Task: estimate the transition-state theory on r²SCAN+rVV10 result for H2 adsorbed on a full inhibitor layer of ethanethiol (bound by EtSH + OH* → C2H5S* + H2O; 4.5 per nm²) on amorphous Al2O3 with 7.2 OH/nm² (1.11 nm² periodic slab model) (remark: this method missed its lab check on layers' densities and losses; one patch of a glass that a learned potential made; the slab has a lower form).
Answer: log10 of the rate constant of molecular desorption in s⁻¹ (350 °C) 13.1 and log10 of the rate constant of molecular desorption in s⁻¹ (450 °C) 13.0

Q: What does r²SCAN+rVV10//rev-vdW-DF2 give for the decomposition of adsorbed SiCl3N(C(CH3)(NCH3))(CH3) to adsorbed N,N'-dimethylacetamidinate and adsorbed SiCl3 over Si-terminated NiSi2(111) (Me-amd: N,N'-dimethylacetamidinate) (remark: the same calculation in rev-vdW-DF2 missed its lab check; a lower, chelated state may have been missed; only an estimate, as no saddle converged)?
A: The activation barrier from the adsorbed reactant is 1.16 eV.

Q: What does RPBE on r²SCAN geometries give for a recoiling As atom in GaAs (F-43m) (bonded to 4 Ga, 144-atom cell at 0 K, kicked along [0.75 0.4 1], 54° from pointing at a bonded neighbour, on a line that passes 1.3 Å from the As atom 3.8 Å ahead, one trajectory after a recoil of 14.3 eV) (remark: not checked against measurements)?
A: The energy stored in the relaxed damage is 2.40 eV.

Task: estimate the ωB97M-V/SMD//B3LYP-D4 result for the first transition state in the aqueous cleavage of the Si-Br bond of Si(SiH3)3-Br (a cluster model of silicon after a halogen's etch) by H3PO4 (3 further explicit waters, etchant at 1 mol/L, associative path; at this point: Si-O forms).
Answer: Si-Br Wiberg bond order (bond to the leaving group) 0.60, intrinsic atomic orbital charge on the central Si 0.22 e, intrinsic atomic orbital charge on the leaving Br -0.51 e and Si-O Wiberg bond order (forming bond) 0.21